Simulation summary

SrCrU2N5 (space group Immm) by hybrid DFT (HSE06) => computed band gap 1.43 eV
Li2V(AsO4)(CO3) (space group P21/m) by DFT (r2SCAN) => energy offset ΔE to the next same-spin valence band 0.15 eV
Lu3Li2Ge3 (space group Cmcm) by DFT (r2SCAN) => minimum lithium–germanium bond distance d_min 2.50 angstrom, minimum lutetium–germanium bond distance d_min 2.86 angstrom
monoclinic TiBa2O4 by DFT (r2SCAN) => elastic stiffness C46 -3.3 GPa
CuBa2 (space group C2/m) by DFT (r2SCAN) => total magnetic moment per atom 0.06 Bohr magnetons per atom
SrCa3Co (space group P21/m) by DFT (r2SCAN) => E_f 0.10 eV/atom
C22H13BrO3 (space group P-1) by r²SCAN+rVV10 => mean Bader atomic volume of carbon 9.4 Å³, mean Bader atomic volume of hydrogen 6.6 Å³, mean Bader atomic volume of oxygen 18.2 Å³, mean Bader atomic volume of bromine 35.9 Å³
Ag2SrGeSe2S2 (space group C2) by DFT (r2SCAN) => energy separation ΔE to the next valence band 1.70 eV
PuAg2Na2Se4 (space group C2/m) by DFT (r2SCAN) => hole mass along the b-axis 0.46 m_0, effective hole mass along a direction tilted 2° from the c axis 5.7 m_0, hole effective mass at 2° from the normal to the bc plane 18 m_0
C2H5KN3O4PS (space group P-1) by r²SCAN+rVV10 => EFG tensor eigenvalue Vzz for S 18.1 ×10²¹ V/m², quadrupole asymmetry parameter for sulfur 0.23, absolute value of the nuclear quadrupole coupling constant of sulfur 30.4 MHz, highest zero-field quadrupole resonance frequency of the S nuclei 15.3 MHz
CuTcO4Br (space group P-1) by DFT (r2SCAN) => ΔE_hull 31 meV per atom, E_coh 4.38 eV/atom, theoretical density 4.18 g cm⁻³
ZnPtSrGe2 (space group I-4m2) by DFT (r2SCAN) => spectral position of the reflectivity minimum 720 nm, reflectance at the dip 32 %